Calculated properties

Formula & Space group & System & Functional & Remark & Result \\
\hline
HfTaSi2C4 (11-20) surface & P3m1, #156 & film thickness 6.5 Å & rMS-RPBEl & - & E_vac − E_CBM 2.99 eV \\
Zr3Mo3N4 & R32 & Hf substituting for Zr, 1 in 12 & r2SCAN+rVV10+SOC & doubtful: it includes the strain energy of another functional's geometry & substitution energy 0.10 eV \\
wurtzite silicon carbide & - & palladium dopant on a silicon site (Pd(Si)), 1 of 24 replaced & GW (G₀W₀@HSE06) & - & calculated energy gap between occupied and unoccupied states 1.436 eV \\
TiTa5Al2C4 & P-3m1 & V substituting for Ta (site 2 of 3), 1 in 20 & DFT-HSE06 & - & D(E) averaged from about 0.4 eV below to about 0.4 eV above EF 0.205 states/eV per atom \\
IrRhP4 & Pc & - & DFT-HSE06 & - & median of the optical transition energies 4.896 eV; energy relative to the composition-weighted average of RhP2 and IrP2 in their P21/c forms -0.795 meV per atom \\
Mn4ZnGaC2 (11-20) surface & P-6m2, #187 & film thickness 7.1 Å & DFT-PBEsol & - & E_vac − EF 4.28 eV \\
Hf4C3 & R-3m, #166 & - & DFT-r2SCAN & - & calculated VBM–CBM gap 0.00 eV \\
WRh & Pmma & (100) surface, 8.8 Å film & DFT (LDA) & doubtful: it includes the strain energy of another functional's geometry & surface energy per unit area 2.94 J/m2 \\
Si3CGe2 & C2221, #20 & tin dopant on a carbon site (Sn(C)), 1 of 4 replaced & DFT-HSE06 & - & substitution energy 1.42 eV \\
In2PbCl2Br2 & P-1, #2 & tin dopant on a lead site (Sn(Pb)), 1 of 5 replaced & OFR2 & doubtful: it includes the strain energy of another functional's geometry & substitution energy 0.66 eV \\
RhCo4Ga5 (110) surface & P4/mmm, #123 & film thickness 4.1 Å & DFT-HSE06 & - & calculated VBM–CBM gap 0.00 eV \\
InGa3Al3N7 & Cm, #8 & - & PET-OMAD-S (machine-learned potential) & - & isotropic aggregate VP 7.642 km s⁻¹; polycrystalline shear wave velocity 4.252 km s⁻¹; θD from elastic constants 624.5 K \\
NbP2 & C2/m & (110) surface, 12.0 Å film & DFT-r2SCAN & - & E_vac − EF 5.11 eV \\
Ti3In2Se6 & C2/m & - & DFT-PBEsol & - & D(E) averaged from about 0.4 eV below to about 0.4 eV above EF 0.574 states/eV per atom; polycrystalline shear modulus in the Voigt-Reuss-Hill approximation 27.53 GPa; Young's modulus E in the Hill approximation 68.68 GPa; Voigt-Reuss-Hill Poisson ratio ν_VRH 0.247; isotropic aggregate VP 3.817 km s⁻¹; polycrystalline shear wave velocity 2.212 km s⁻¹ \\
Ru3Ga2Al (100) surface & Cmmm, #65 & film thickness 6.3 Å & r2SCAN+SOC & - & E_vac − EF 4.72 eV \\
SrMgIn3 & I-4m2, #119 & - & DFT-PBEsol & - & average volume per atom 27.2 Å³/atom \\
La5IrGa2 (010) surface & Pbam, #55 & film thickness 18.1 Å & DFT-HSE06 & - & E_vac − EF 2.68 eV \\
L12 MnPt3 & - & titanium dopant on a manganese site (Ti(Mn)), 1 of 8 replaced & DFT (LDA) & doubtful & D(E) averaged from about 0.4 eV below to about 0.4 eV above EF 0.786 states/eV per atom \\
Ag2BrCl3 & Pm & sheet, 1 layer & DFT (LDA) & - & cleaving energy 0.28 J/m2 \\
Y3Se2 & R-3c & (10-11) surface, 11.3 Å film & DFT-r2SCAN & - & mean nearest-neighbour distance 2.785 Å; height difference between the highest and lowest nuclei in the film 10.31 Å; closest atom–atom distance 2.731 Å \\
Cu2Cr3AsS8 & R-3m, #166 & neutral chromium-on-copper antisite defect (Cr(Cu)), 28-atom supercell, referenced to the pure elements & DFT-PBEsol & - & defect formation enthalpy ΔHf 0.01 eV \\
RbAgI2 & I-4m2, #119 & - & r2SCAN+SOC & doubtful: it includes the strain energy of another functional's geometry & formation energy from the elements -1.12 eV/atom \\
WRu3 (100) surface & I4/mmm, #139 & film thickness 5.7 Å & DFT-r2SCAN & - & mean nearest-neighbour distance 2.613 Å; height difference between the highest and lowest nuclei in the film 3.723 Å; closest atom–atom distance 2.596 Å \\
CdI2-type silicon disulfide & - & copper dopant on a silicon site (Cu(Si)), 1 of 9 replaced & r2SCAN+D3(BJ) & - & unit-cell parameter a 3.271 Å; cell length c 5.791 Å; average nearest-neighbor distance at the 6-coordinate dopant site 2.347 Å; relative variation of the volume per atom -0.868 % \\
YCo4Sn2Ge4 & I-42m & (001) surface, 4.2 Å film & DFT-r2SCAN & - & mean nearest-neighbour distance 2.464 Å; height difference between the highest and lowest nuclei in the film 3.626 Å; closest atom–atom distance 2.375 Å \\
Mo3Pb & Pm-3n & - & MACE-MPA-0 (machine-learned potential) & - & average volume per atom 17.1 Å³/atom \\
Pd4AuCu (101) surface & P4/mmm, #123 & film thickness 10.7 Å & DFT-HSE06 & - & E_vac − EF 4.90 eV \\
Ti2SnS6 & P-31m, #162 & - & r2SCAN+D3(BJ) & - & calculated density 3.653 g/cm^3; mean nearest-neighbour distance 2.452 Å; unit-cell parameter a 6.077 Å; cell length c 5.782 Å; average nearest-neighbor distance around Sn (CN = 6) 2.544 Å; average nearest-neighbor distance around Ti (CN = 6) 2.441 Å \\
Hf4Ni3P8 & P-4m2, #115 & zirconium dopant on a hafnium site (Zr(Hf)) (10-fold site), 25% Zr substitution & DFT-PBEsol & - & D(E) averaged from about 0.4 eV below to about 0.4 eV above EF 0.403 states/eV per atom \\
RuCo2PtAl4 & R-3m, #166 & neutral aluminum-on-platinum antisite defect (Al(Pt)), 32-atom supercell, referenced to the pure elements & MACE-MPA-0 (machine-learned potential) & - & defect formation enthalpy ΔHf 2.43 eV \\
Pd5Ag4 & I4/mmm, #139 & - & DFT-r2SCAN & - & unit-cell parameter a 8.496 Å; cell length c 3.954 Å \\
TiZnIn2 & P4/mmm & Mn substituting for Ti, 12.5% Mn & DFT-HSE06 & doubtful: the cells may be in different spin or electronic states, so their differences needn't come from the stated change & D(E) averaged from about 0.4 eV below to about 0.4 eV above EF 0.277 states/eV per atom \\